Within HSE06, B1 CdSe (+1.2% (110) biaxial strain) (remark: doubtful) is found to have a calculated smallest direct gap of 1.622 eV. Measurements on unstrained CdSe (P63mc) find a band gap of 1.8 eV (295 K).